Computed values

amorphous HfO2 surface with an OH density of 6.7 nm⁻², reaction [C4H9O3P]H* + Hf(MeCp)2Me(OMe) → [C4H9O3P]Hf(MeCp)2(OMe)* + CH4 (Hf(MeCp)2Me(OMe) = methoxo(methyl)bis(methylcyclopentadienyl)hafnium) at a full inhibitor layer of butylphosphonic acid (bound by BuPO3H2 + OH* → PC4H10O3* + H2O; 3.3 per nm²), less one molecule per cell,, 1.19 nm² cell by optB88-vdW//r2SCAN+rVV10 (remark: not checked against measurements; an unconfirmed saddle; one patch of a glass that a learned potential made) => transition-state energy (relative to the separated reactants) -0.40 eV, activation barrier (from the adsorbed state) 1.00 eV
amorphous SiO2 with 4.1 OH per nm², reaction O-H* + HfCp(NMe2)3 → O-Hf(C5H5)(NMe2)2* + HNMe2 (HfCp(NMe2)3 = (cyclopentadienyl)tris(dimethylamido)hafnium) at a full inhibitor layer of 1,3-dimethylimidazol-2-ylidene (bound by IMe + H* → C5H9N2*; 0.7 per nm²), 1.45 nm² cell by rev-vdW-DF2//r2SCAN+rVV10 (remark: not checked against measurements; an unconfirmed saddle; one patch of a glass that a learned potential made; the slab has a lower form) => transition-state energy (relative to the separated reactants) -0.94 eV, shift of the transition-state energy by the inhibitor (inhibited less uninhibited surface, each at its best site) 0.52 eV
clean molybdenum (110) surface, reaction Hf(NMe2)4 → Hf(NMe2)3* + NMe2* (Hf(NMe2)4 = tetrakis(dimethylamido)hafnium) at a full inhibitor layer of bis(dimethylamino)dimethylsilane (bound by SiMe2(NMe2)2 → SiC6H17N2* + ½ H2; 2.0 per nm²), 1.54 nm² cell by rev-vdW-DF2//r2SCAN+rVV10 (remark: not checked against measurements; from a constrained structure, not a true saddle; the inhibitors move aside, over an unknown barrier) => transition-state energy (relative to the separated reactants) 3.47 eV, activation barrier (from the adsorbed state) 4.03 eV, shift of the transition-state energy by the inhibitor (inhibited less uninhibited surface, each at its best site) 6.21 eV
clean tungsten (110) surface, reaction HfCl4 → HfCl3* + Cl* at a full inhibitor layer of tris(dimethylamino)(methyl)silane (bound by SiMe(NMe2)3 → SiC5H15N2* + C2H6N*; 1.3 per nm²), 1.48 nm² cell by rev-vdW-DF2//r2SCAN+rVV10 (remark: not checked against measurements; a higher saddle may lie on the way; from a constrained structure, not a true saddle; the inhibitors move aside, over an unknown barrier; the top may be a constrained point on the way into the layer) => transition-state energy (relative to the separated reactants) 0.34 eV, activation barrier (from the adsorbed state) 0.74 eV, shift of the transition-state energy by the inhibitor (inhibited less uninhibited surface, each at its best site) 2.96 eV
amorphous Al2O3 surface with an OH density of 7.2 nm⁻², reaction [C2H5S]* + MoCl5 → Cl* + [C2H5S]MoCl4 at a full inhibitor layer of ethanethiol (bound by EtSH + OH* → C2H5S* + H2O; 4.5 per nm²), 1.11 nm² cell by HSE06-D3(BJ)//r2SCAN+rVV10 (remark: not checked against measurements; from a constrained structure, not a true saddle; one patch of a glass that a learned potential made; the slab has a lower form) => transition-state energy (relative to the separated reactants) -0.96 eV, activation barrier (from the adsorbed state) 0.35 eV
clean copper (111) surface, reaction AlMe3 → AlMe2* + Me* (AlMe3 = trimethylaluminium) at a full inhibitor layer of butanethiol (bound by BuSH → C4H9S* + ½ H2; 6.1 per nm²), less one molecule per cell,, 1.48 nm² cell by rev-vdW-DF2//r2SCAN+rVV10 (remark: not checked against measurements; from a constrained structure, not a true saddle; the top may be a constrained point on the way into the layer) => transition-state energy (relative to the separated reactants) 0.18 eV, activation barrier (from the adsorbed state) 0.49 eV, shift of the transition-state energy by the inhibitor (inhibited less uninhibited surface, each at its best site) 0.74 eV
bare Ru(0001), reaction Ru(tmm)(CO)3 → C7H5O3Ru* + H* (by C-H scission; Ru(tmm)(CO)3 = tricarbonyl(trimethylenemethane)ruthenium) at a full inhibitor layer of isopropanol (bound by iPrOH → C3H7O* + ½ H2; 3.8 per nm²), 1.57 nm² cell by r2SCAN+rVV10 (remark: not checked against measurements) => transition-state energy (relative to the separated reactants) 0.26 eV, activation barrier (from the adsorbed state) 0.75 eV, shift of the transition-state energy by the inhibitor (inhibited less uninhibited surface, each at its best site) 3.89 eV, reaction energy (from the separated reactants to the adsorbed products) -0.55 eV
hydrogenated a-SiC containing 42 atom % H (Si40C44H60 supercell), reaction Si-H + HF → Si-F + H2 of one molecule with one Si-H bond, at one 1.5 Å bond picked for a low product, with the attacked Si bonded to 1 H and 3 C, and the leaving H to 1 Si by r2SCAN+rVV10 (remark: barely checked against measurements; the glass is a bond-switching model; probably about 0.2 eV too low, to judge by coupled cluster on molecules) => transition-state energy (relative to the free gas and the empty glass) 1.03 eV, activation barrier (from the molecule's lowest state beside the bond) 1.48 eV
SiBCN glass (H atomic fraction 8%, model stoichiometry Si28B24N54C8H10), reaction B-N + HF → B-F + H-N of one molecule with one B-N bond, at one 1.44 Å bond picked for a low transition state, with the attacked B bonded to 3 N, and the leaving N to 1 H, 1 B and 1 Si at angles of 116° and 118° to the bond by PBE0-D3(BJ) on r2SCAN+rVV10 geometries (remark: barely checked against measurements; the glass is a bond-switching model; this glass's gap and easiest reactions may be those of defects; probably about 0.2 eV too low, to judge by coupled cluster on molecules; the highest of 2 saddles; the attacked bond doesn't fully break) => transition-state energy (relative to the free gas and the empty glass) -0.06 eV, activation barrier (from the molecule's lowest state beside the bond) 0.55 eV
clean C54-TiSi2(001) surface, reaction Ru(tmm)(CO)3 → Ru(CO)3* + tmm* (Ru(tmm)(CO)3 = tricarbonyl(trimethylenemethane)ruthenium) at a full inhibitor layer of butanethiol (bound by BuSH → C4H9S* + H*; 5.1 per nm²), less one molecule per cell,, 1.57 nm² cell by rev-vdW-DF2//r2SCAN+rVV10 (remark: not checked against measurements; from a constrained structure, not a true saddle; the slab has a lower form) => transition-state energy (relative to the separated reactants) 3.30 eV, activation barrier (from the adsorbed state) 3.66 eV, shift of the transition-state energy by the inhibitor (inhibited less uninhibited surface, each at its best site) 5.76 eV
bare TiN(100), reaction [C5H7O2]* + Mo(MeCp)(CO)2(NO) → [C5H7O2]Mo(MeCp)(CO)(NO)* + CO (Mo(MeCp)(CO)2(NO) = dicarbonyl(methylcyclopentadienyl)(nitrosyl)molybdenum) at a full inhibitor layer of acetylacetone (enol) (bound by Hacac → C5H7O2* + ½ H2; 3.4 per nm²), 1.78 nm² cell by rev-vdW-DF2//r2SCAN+rVV10 (remark: not checked against measurements; from a constrained structure, not a true saddle) => transition-state energy (relative to the separated reactants) 3.68 eV
a-MoO3 with 4.1 OH/nm² (Mo native oxide model), reaction [C4H9S]* + MoCl5 → Cl* + [C4H9S]MoCl4 at a full inhibitor layer of butanethiol (bound by BuSH + OH* → C4H9S* + H2O; 4.1 per nm²), 1.46 nm² cell by optB88-vdW//r2SCAN+rVV10 (remark: not checked against measurements; a lower path may exist; from a constrained structure, not a true saddle; one patch of a glass that a learned potential made) => transition-state energy (relative to the separated reactants) 0.40 eV, activation barrier (from the adsorbed state) 1.37 eV
amorphous Si3N4 film surface with NH2 and NH site densities of 4.3 and 4.3 nm⁻², respectively, reaction [C6H4S]H* + RuO4 → [C6H4S]ORuO2(OH)* at a full inhibitor layer of benzenethiol (bound by PhSH + NH2* → C6H5S* + NH3; 3.4 per nm²), 1.16 nm² cell by optB88-vdW//r2SCAN+rVV10 (remark: not checked against measurements; its edge-sharing tetrahedra may be unusually reactive; one patch of a glass that a learned potential made; the slab has a lower form) => transition-state energy (relative to the separated reactants) 0.31 eV, activation barrier (from the adsorbed state) 0.74 eV, reaction energy (from the separated reactants to the adsorbed products) -1.31 eV
amorphous TiO2 surface with an OH density of 4.1 nm⁻², reaction O-H* + MoO2Cl2 → O-MoO2Cl* + HCl at a full inhibitor layer of ethanol (bound by EtOH + OH* → C2H5O* + H2O; 4.1 per nm²), less one molecule per cell,, 1.46 nm² cell by r2SCAN+rVV10 (remark: not checked against measurements; from a constrained structure, not a true saddle; one patch of a glass that a learned potential made; the products lie above the transition state) => transition-state energy (relative to the separated reactants) -0.30 eV, shift of the transition-state energy by the inhibitor (inhibited less uninhibited surface, each at its best site) 0.56 eV
clean platinum (111) surface, reaction HfCl4 → HfCl3* + Cl* at a full inhibitor layer of aniline (bound by aniline → aniline*; 1.8 per nm²), 1.67 nm² cell by r2SCAN+rVV10 (remark: not checked against measurements; the top may be a constrained point on the way into the layer) => transition-state energy (relative to the separated reactants) -1.03 eV, shift of the transition-state energy by the inhibitor (inhibited less uninhibited surface, each at its best site) 0.66 eV
amorphous Ta2O5 surface with an OH density of 4.7 nm⁻², reaction O-H* + Hf(NMe2)4 → O-Hf(NMe2)3* + HNMe2 (Hf(NMe2)4 = tetrakis(dimethylamido)hafnium) at a full inhibitor layer of acetylacetone (enol) (bound by Hacac + OH* → C5H7O2* + H2O; 3.1 per nm²), less one molecule per cell,, 1.27 nm² cell by HSE06-D3(BJ)//r2SCAN+rVV10 (remark: not checked against measurements; one patch of a glass that a learned potential made; other bonds change too; the slab has a lower form) => transition-state energy (relative to the separated reactants) -2.17 eV, reaction energy (from the separated reactants to the adsorbed products) -2.68 eV, reaction energy (from the separated reactants to the separated products) -1.98 eV
amorphous Si2N2O, reaction Si-O + HCl → Si-Cl + H-O of one molecule with one Si-O bond, at one 1.63 Å bond picked for a low transition state and for a low product, with the attacked Si bonded to 3 O and 1 N, and the leaving O to 2 Si at an angle of 120° to the bond by r2SCAN on r2SCAN+rVV10 geometries (remark: barely checked against measurements; a learned potential made the glass; probably about 0.2 eV too low, to judge by coupled cluster on molecules; the attacked bond doesn't fully break) => transition-state energy (relative to the free gas and the empty glass) 0.71 eV, activation barrier (from the molecule's lowest state beside the bond) 0.39 eV
porous organosilicate glass (SiCOH) with two methyl groups to three Si (modelled as Si27C18O45H54), reaction Si-CH3 + HF → Si-F + CH4 of one molecule with one Si-CH3 bond, at one 1.84 Å bond picked as typical, with the attacked Si bonded to 3 O and 1 C, and the leaving C to 3 H and 1 Si at angles of 111°, 111° and 111° to the bond by r2SCAN on r2SCAN+rVV10 geometries (remark: barely checked against measurements; the glass is a bond-switching model; probably about 0.2 eV too low, to judge by coupled cluster on molecules) => transition-state energy (relative to the free gas and the empty glass) 1.51 eV, activation barrier (from the molecule's lowest state beside the bond) 1.71 eV